Simulation summary

BaRuCl6 (C2/c); r2SCAN+rVV10; Cl rms displacement from equilibrium along a, ⟨u_a²⟩^(1/2), at 298 K 0.155 Å; rms displacement u_rms of Cl along [010] at T = 298 K 0.153 Å; rms vibrational amplitude of chlorine in the c direction at 298 K 0.157 Å
WNiP2 (P63/mmc); r²SCAN; rms vibrational amplitude of tungsten in the c direction at 298 K 0.047 Å; √⟨u_⊥c²⟩ of W at 298 K 0.057 Å; rms vibrational amplitude of nickel in the c direction at 298 K 0.062 Å; √⟨u_⊥c²⟩ of Ni at 298 K 0.074 Å; rms vibrational amplitude of phosphorus in the c direction at 298 K 0.066 Å; √⟨u_⊥c²⟩ of P at 298 K 0.058 Å
Na3Sr3GaP4 (P63mc); r2SCAN+rVV10; rms vibrational amplitude of phosphorus in the c direction at 298 K 0.099 Å; √⟨u_⊥c²⟩ of P at 298 K 0.097 Å
Co(VO)2(PO4)2·4H2O (P-1); r2SCAN+U; H rms displacement from equilibrium along a, ⟨u_a²⟩^(1/2), at 298 K 0.185 Å; rms displacement u_rms of H along [010] at T = 298 K 0.185 Å; rms vibrational amplitude of hydrogen in the c direction at 298 K 0.173 Å; P rms displacement from equilibrium along a, ⟨u_a²⟩^(1/2), at 298 K 0.067 Å; rms displacement u_rms of P along [010] at T = 298 K 0.068 Å; rms vibrational amplitude of phosphorus in the c direction at 298 K 0.086 Å
9R-BaMnO3 (R-3m); r2SCAN+U; rms vibrational amplitude of barium in the c direction at 298 K 0.091 Å; √⟨u_⊥c²⟩ of Ba at 298 K 0.074 Å; rms vibrational amplitude of manganese in the c direction at 298 K 0.056 Å; √⟨u_⊥c²⟩ of Mn at 298 K 0.060 Å; rms vibrational amplitude of oxygen in the c direction at 298 K 0.079 Å; √⟨u_⊥c²⟩ of O at 298 K 0.080 Å
LaZn3N3 (P63/mmc); r²SCAN; rms vibrational amplitude of lanthanum in the c direction at 298 K 0.088 Å; √⟨u_⊥c²⟩ of La at 298 K 0.061 Å; rms vibrational amplitude of zinc in the c direction at 298 K 0.085 Å; √⟨u_⊥c²⟩ of Zn at 298 K 0.095 Å; rms vibrational amplitude of nitrogen in the c direction at 298 K 0.076 Å; √⟨u_⊥c²⟩ of N at 298 K 0.075 Å
BiPdSbO6 (P-31c); r²SCAN; rms vibrational amplitude of oxygen in the c direction at 298 K 0.091 Å; √⟨u_⊥c²⟩ of O at 298 K 0.082 Å
Rh2(SO4)3 (R-3); r²SCAN; rms vibrational amplitude of rhodium in the c direction at 298 K 0.065 Å; √⟨u_⊥c²⟩ of Rh at 298 K 0.066 Å; rms vibrational amplitude of sulfur in the c direction at 298 K 0.072 Å; √⟨u_⊥c²⟩ of S at 298 K 0.068 Å; rms vibrational amplitude of oxygen in the c direction at 298 K 0.110 Å; √⟨u_⊥c²⟩ of O at 298 K 0.100 Å